With transition-state theory on r²SCAN+rVV10, we obtain for one H2 molecule on free-standing graphene with a six-atom hole (one ring) whose 6 rim atoms are replaced by O (remark: not checked against measurements; rough, by a factor of ten or more; no tunnelling) a log10 of the through-sheet barrier-crossing rate (s⁻¹ per pore, from the gas phase at 1 bar, 25 °C) of 6.6, a log10(A/s⁻¹) for barrier crossing through the sheet, per pore, from the gas at 1 bar and 25 °C of 7.0, a log10 of the through-sheet barrier-crossing rate (s⁻¹ per pore, from the gas phase at 1 bar, 400 °C) of 7.5 and a log10(A/s⁻¹) for barrier crossing through the sheet, per pore, from the gas at 1 bar and 400 °C of 7.7.